Computed values

crystal, case, functional, remark, result
Ge–Ge bond oxidation in Ge(GeH₃)F₂-GeH₃ (a germanium cluster model) by H₂O₂ in aqueous solution, multistep oxidation in 1 M etchant with 3 extra explicit solvent waters, ωB97M-V/SMD//B3LYP-D4, this method missed its lab check; ωB97M-V's barriers for Ge and SiGe are far above those from measured etch rates, "Gibbs energy of activation at 25 °C taken as the largest increase from the reactants or any preceding minimum 118.7 kJ/mol; log10 of the per-bond transition state theory rate in s⁻¹ at 25 °C in 1 M etchant -8.0; log_10 of the second-order transition-state theory rate constant per bond in M⁻¹ s⁻¹ (25 °C, dilute limit) -8.0"
the aqueous cleavage of the Si-C bond of Si(CH2SiH3)(OH)2-CH2SiH3 (a cluster model of SiC or SiCO) by water, "3 further explicit waters, in pure water, an alternative to the lowest path found, associative path", ωB97M-V/SMD//B3LYP-D4, this method missed its lab check, Gibbs energy of activation at 25 °C taken as the largest increase from the reactants or any preceding minimum 189.7 kJ/mol
the aqueous oxidation of the Si-H bond of Si(SiH3)(CH3)(OH)-H (a cluster model of silicon with carbon) by HO2⁻, "3 further explicit waters, etchant at 1 mol/L, multistep oxidation", LC-ωPBE-D3(BJ)/SMD//B3LYP-D4, this method missed its lab check, Gibbs energy of activation at 25 °C taken as the largest increase from the reactants or any preceding minimum 90.8 kJ/mol; log10 of the per-bond transition state theory rate in s⁻¹ at 25 °C in 1 M etchant -3.1
"Si-Ge bond oxidation by H₂O₂ + H₃O⁺ (aqueous, Si(GeH₃)(OH)₂-GeH₃ cluster as a model for SiGe)", "stepwise oxidation mechanism, with 3 additional explicit waters, etchant as a preformed complex at 1 M", PBE0-D3(BJ)/SMD//B3LYP-D4, this method missed its lab check; ωB97M-V's barriers for Ge and SiGe are far above those from measured etch rates, Gibbs energy of activation at 25 °C taken as the largest increase from the reactants or any preceding minimum 64.7 kJ/mol; log10 of the Eyring rate constant per bond (s⁻¹) at 25 °C and 1 M preassociated etchant 1.5